Computed values

With isotropic Eliashberg theory in r2SCAN, we obtain for Ti4NbC3N2 (C2/m) a superconducting temperature by isotropic Eliashberg theory in r2SCAN, with any correction for spin-orbit coupling of 3.8 K.

With r2SCAN, we obtain for antiperovskite Mn4N (Pm-3m) a bulk modulus of 136 GPa.